First-principles data

crystal, space group, functional, result
Au3Ag4, No. 71, DFT (r2SCAN), plasma frequency 7.96 eV; RMS Fermi velocity 12.7 ×10⁵ m/s; ρλ 10.3 ×10⁻¹⁶ Ω m²; minimum unscreened plasma frequency 7.60 eV; ħω_p (max) 8.24 eV; ρλ product along the best axis 9.11 ×10⁻¹⁶ Ω m²
ordered Nb3In0.75Al0.25, No. 47, DFT (r2SCAN), CIELAB lightness L* 80; CIE 1976 a* coordinate 3; CIELAB b* 1; C* 3
PtAlTaO6, P42nm, r2SCAN shifted to the HSE06 gap, refractive index perpendicular to the c axis at 589 nm 2.32; refractive index nc at 589 nm 2.48
AgAu3Zn8, Fmmm, DFT (r2SCAN), R(450 nm) 61 %; R(550 nm) 79 %; R(633 nm) 81 %; R(650 nm) 81 %